Calculated properties

Task: estimate the r²SCAN+rVV10 result for C16H17NSi (P21/m).
Answer: splitting of the top two valence bands 0.02 eV